{"compound": "ordered Sn0.25Si0.25Ge0.5 (11-20)", "space_group": "R3m", "system": "d_slab = 4.1 Å, hydrogen termination", "method": "GGA-PBEsol", "E_vac − E_CBM [eV]": 3.12}
{"compound": "CuTe2Br", "system": "2D sheet", "method": "PBE+D3", "E_vac − E_CBM [eV]": 4.22}
{"compound": "In3NAs2 (11-20)", "space_group": "P3m1", "system": "8.1 Å thick film", "method": "r2SCAN+D3(BJ)", "E_vac − E_CBM [eV]": 4.49}
{"compound": "α-quartz SiO2", "space_group": "P3221", "system": "(0001) surface, 5.5 Å film", "method": "GGA-PBE", "E_vac − E_CBM [eV]": 4.66, "measured": "SiO2 (amorphous): electron affinity 0.9 eV (300 K, approximate)"}
{"compound": "ordered LiCl0.5Br0.5 (11-20)", "space_group": "P3m1", "system": "16.0 Å thick film", "method": "GGA-PBE", "E_vac − E_CBM [eV]": 1.87}
{"compound": "InGaAlP3 (11-20)", "space_group": "P3m1", "system": "4.0 Å thick film", "method": "GGA-PBEsol", "E_vac − E_CBM [eV]": 3.61}
{"compound": "ordered AlP0.2As0.8 (100)", "space_group": "I-4m2", "system": "4.0 Å thick film", "method": "HSE06", "E_vac − E_CBM [eV]": 3.44}
{"compound": "Sb2Te3", "space_group": "R-3m", "system": "2D sheet, 3-layer", "method": "HSE06", "E_vac − E_CBM [eV]": 4.27}
{"compound": "YAlO3 (11-20)", "space_group": "R-3c", "system": "5.3 Å thick film", "method": "r²SCAN", "E_vac − E_CBM [eV]": 1.95}
{"compound": "GeC", "system": "2D sheet", "method": "GGA-PBE", "E_vac − E_CBM [eV]": 2.76}
{"compound": "ZrSnS4 (110)", "space_group": "Imma", "system": "5.1 Å thick film", "method": "optB88-vdW", "E_vac − E_CBM [eV]": 5.01}
{"compound": "rutile GeO2", "space_group": "P42/mnm", "system": "(100) surface, 6.6 Å film", "method": "PBE+D3(BJ)", "E_vac − E_CBM [eV]": 6.05}
{"compound": "ordered Mg0.25Zn0.75O (010)", "space_group": "Cm", "system": "6.6 Å thick film", "method": "GGA-PBE", "E_vac − E_CBM [eV]": 4.14}
{"compound": "SrCd2Sb2", "system": "(11-20)-oriented film, thickness of about 9 Å, with substitution of the outermost Sb by P", "method": "GGA-PBEsol", "E_vac − E_CBM [eV]": 3.17}
{"compound": "Ge2N2O", "space_group": "Cmc21", "system": "(010) surface, 8.7 Å film", "method": "GGA-PBEsol", "E_vac − E_CBM [eV]": 4.83}
{"compound": "SnSeS", "space_group": "P1", "system": "sheet, 1 layer", "method": "PBE+D3(BJ)", "remark": "doubtful", "E_vac − E_CBM [eV]": 5.22}
{"compound": "Mg5ZnO6 (010)", "space_group": "Cmmm", "system": "12.7 Å thick film", "method": "LAK", "E_vac − E_CBM [eV]": 1.63}
{"compound": "Ga2Al3P2As3", "space_group": "Imm2", "system": "(100) surface, 5.9 Å film", "method": "PBE+D3", "E_vac − E_CBM [eV]": 4.92}
{"compound": "Bi2O2Se", "space_group": "I4/mmm", "system": "(101) surface, 7.4 Å film", "method": "GGA-PBEsol", "E_vac − E_CBM [eV]": 3.07}
{"compound": "BN", "space_group": "Fmm2", "system": "2D sheet, 1 layer thick", "method": "optB88-vdW", "E_vac − E_CBM [eV]": 1.26, "measured": "BN (cubic, F-43m): electron affinity -0.3 eV"}
{"compound": "ordered GaTe0.5Se0.5", "space_group": "R3m", "system": "2D sheet, 2-layer", "method": "PBE+D3(BJ)", "remark": "doubtful", "E_vac − E_CBM [eV]": 4.55}
{"compound": "InSb (110)", "system": "18.8 Å thick film", "method": "GGA-PBE", "E_vac − E_CBM [eV]": 4.25, "measured": "electron affinity 4.59 eV (single crystal, (110) face, photoelectric threshold minus gap)"}
{"compound": "PtSe2", "system": "2D sheet", "method": "GGA-PBE", "E_vac − E_CBM [eV]": 4.35}
{"compound": "ordered MoS1.5Se0.5", "space_group": "P2_1/m", "system": "2D sheet, 1 layer thick", "method": "LDA", "remark": "doubtful", "E_vac − E_CBM [eV]": 4.62}